First-principles data

According to WC, a (0001)-cut slab of Zn (about 7 Å thick, with silver in place of the outermost zinc) (remark: doubtful) has a work function of 4.78 eV.
According to GGA-PBEsol, Se substituting for Cl in a sheet of ZrNCl (1 in 8) (remark: doubtful) has a work function of 6.63 eV.
At the DFT-LDA level, the (110) surface of Heusler LiPd2Ga (Fm-3m) (10.5 Å film) shows a work function of 4.29 eV.
At the GGA-PBEsol level, the (111) surface of bcc Fe (Im-3m) (10.6 Å film) shows a work function of 4.02 eV. When it is measured, the work function is 4.3 eV (single crystal, (111) face).
According to GGA-PBEsol, the (010) facet of Au1 Bi1 Co1 In1 (Pmn2_1) (21.3 Å thick) has a work function of 4.20 eV.
According to GGA-PBEsol, the (110) facet of Ge2 Si2 Ta1 Ti1 (F222) (6.3 Å thick) has a work function of 4.66 eV.
At the GGA-PBE level, a (001)-cut slab of Si2 W1 (≈8-Å-thick layer) shows a work function of 4.54 eV.
According to rSCAN, a (001)-cut slab of Al (about 10 Å thick, with silver in place of the outermost aluminum) has a work function of 4.41 eV.
At the GGA-PBE level, the (110) surface of CoNiAl2 (P4/mmm) (6.1 Å film) shows a work function of 4.78 eV.
At the DFT-LDA level, an atomically thin sheet of Ni1 S1 shows a work function of 5.17 eV.
According to GGA-PBEsol, the (001) surface of Co2GeSi (P21) (13.5 Å film) has a work function of 4.60 eV.
According to DFT-LDA, the (11-20) surface of TaNbN2 (P-6m2) (7.3 Å film) has a work function of 4.48 eV.
According to rev-vdW-DF2, an atomically thin sheet of Nb1 Se1 Te1 (P-3m1) (1 ML) (remark: doubtful) has a work function of 5.46 eV.
According to GGA-PBEsol, the (100) facet of Al1 Si2 Y2 (Immm) (10.2 Å thick) has a work function of 3.31 eV.
According to r²SCAN, an atomically thin sheet of Ga1 Ge1 Sb1 Te4 (R3m) (2-layer) (remark: doubtful) has a work function of 5.06 eV.
At the DFT-LDA level, Ta incorporated on the W sublattice (Ta_W) in a sheet of ordered W0.5Mo0.5S1.5Te0.5 (doped with 16.7% tantalum) (remark: doubtful) shows a work function of 6.01 eV.
According to optB86b-vdW, the (110) surface of NiO (Fm-3m) (4.3 Å film) (remark: doubtful) has a work function of 4.85 eV. Measurements on NiO (Fm-3m) find a work function of 6.3 eV (photoemission spectroscopy).
At the GGA-PBE level, the (001) facet of Al2 Co1 (I4/mmm) (12.4 Å thick) shows a work function of 3.09 eV.
At the BLYP level, the (110) facet of ordered Ba0.5Ca0.5Si2 (C222_1) (13.0 Å thick) shows a work function of 2.43 eV.
At the RPBE level, the (11-20) facet of Mo1 P1 (P-6m2) (11.4 Å thick) shows a work function of 4.46 eV.
According to PW91, the (111) facet of Ga1 La3 (Pm-3m) (14.3 Å thick) has a work function of 2.99 eV.
At the GGA-PBE level, the (0001) facet of Mn3 Sn1 (P6_3/mmc) (4.3 Å thick) shows a work function of 4.30 eV.
At the PW91 level, the (001) facet of As2 Ta1 (C2/m) (13.5 Å thick) shows a work function of 4.94 eV.
At the GGA-PBEsol level, the (11-20) surface of HfMoCN (P3m1) (4.5 Å film) shows a work function of 3.86 eV.